DFT results

We ran MACE-MPA-0+D3(BJ) (machine-learned potential) on a sheet of In5GaSe3S3 (Cm) (1 layer) and found that its formation energy is -0.50 eV/atom.
We ran HSE06@PBE on a (10-10) slab of Al2B3GaN6 (#157) (film thickness 4.3 Å) and found that its electron affinity is 2.65 eV.
When a Si dopant on a Ge site (Si_Ge) (next to 4 Ge and 4 Sn) in ordered Sn0.6Ge0.4 (#8) (25% Si doping) is calculated with DFT-PBEsol, the density of states within about 0.4 eV of the Fermi level is 0.449 states/eV per atom.
When a Ru dopant on a Sn site (Ru_Sn) in strontium stannate (#74) (1 out of 6) is calculated with DFT-PBEsol, the net spin moment of the cell is 2 μB and the largest spin moment on one atom is 1.185 μB.
When the (100) surface of BaYNO (Pca21) (3.6 Å film) is calculated with HISS, the computed smallest direct gap is 2.023 eV.
When a (100) slab of CdPb4S5 (#87) (film thickness 9.2 Å) is calculated with hybrid DFT (HSE06), the mean distance to the nearest neighbour is 2.686 Å, the distance between the film's outermost nuclei is 8.410 Å and the shortest distance between two atoms is 2.595 Å.
We ran hybrid DFT (HSE06) on neutral interstitial Zn (Zn_i) in ordered Cd0.625Zn0.375Se (#8) (32 atoms/cell) and found that its computed widest gap near the Fermi level is 0.626 eV and its computed gap between filled and empty levels is 0.626 eV.
We ran DD-RSH-CAM on a C dopant on an O site (C_O) (next to 3 Al) in CaTi2O4-type magnesium aluminum oxide (6.25% C doping) and found that its computed gap between filled and empty levels is 3.872 eV, its net spin moment of the cell is 2 μB and its largest spin moment on one atom is 1.083 μB.
We ran DFT (r2SCAN) on V substituting for Ta (site 2 of 2) in Ta4GaGeC2 (P-6m2) (1 in 16) and found that its density of states within about 0.4 eV of the Fermi level is 0.394 states/eV per atom.
We ran vdW-DF-cx on a (010) slab of Co5Ir (#8) (film thickness 7.6 Å) and found that its density of states within about 0.2 eV of the Fermi level is 1.221 states/eV per atom, its spin polarisation near the Fermi level is -41.45 % and its largest spin moment on one atom is 1.912 μB.
When a (010) slab of BiS6Sc3 (#11) (film thickness 3.8 Å) is calculated with hybrid DFT (HSE06), the electron affinity is 3.72 eV.
We ran optB88-vdW on the neutral Rh vacancy (V_Rh) in AsLaORh (#129) (32-atom supercell, referenced to the pure elements) (remark: doubtful: it includes the strain energy of another functional's geometry) and found that its formation energy is 0.96 eV.